Rb2MnCl5 (space group P4/mmm, no. 123), u: 8.0, double counting: following, kelvin: 600 by PBEsol+DMFT at 600 K with U = 8 eV, paramagnetic → paramagnet's largest lasting local moment along one axis by DMFT 4.1 μB, largest instantaneous local moment along one axis by DMFT 4.20 μB
Na6PdI6Br2 (space group Fm-3m, no. 225), double counting: following, kelvin: 300 by PBEsol+DMFT at 300 K, paramagnetic → paramagnet's largest lasting local moment along one axis by DMFT 1.1 μB, largest instantaneous local moment along one axis by DMFT 1.28 μB
VBr3 (vanadium tribromide) (space group P6_3/mcm, no. 193), double counting: following, kelvin: 600 by PBEsol+DMFT at 600 K, paramagnetic → paramagnet's largest lasting local moment along one axis by DMFT 2.0 μB, largest instantaneous local moment along one axis by DMFT 2.34 μB
KMnO2 (space group Pmmn, no. 59), double counting: following, kelvin: 600 by PBEsol+DMFT at 600 K, paramagnetic → paramagnet's largest lasting local moment along one axis by DMFT 3.9 μB, largest instantaneous local moment along one axis by DMFT 4.00 μB
BaLaAgCuO4 (space group P4mm), double counting: following, kelvin: 600 by PBEsol+DMFT at 600 K, paramagnetic → paramagnet's largest lasting local moment along one axis by DMFT 0.7 μB, largest instantaneous local moment along one axis by DMFT 0.90 μB
Y2CuO4 (space group Cmce, no. 64), double counting: following, kelvin: 600 by PBEsol+DMFT at 600 K, paramagnetic → paramagnet's largest lasting local moment along one axis by DMFT 0.8 μB, largest instantaneous local moment along one axis by DMFT 0.91 μB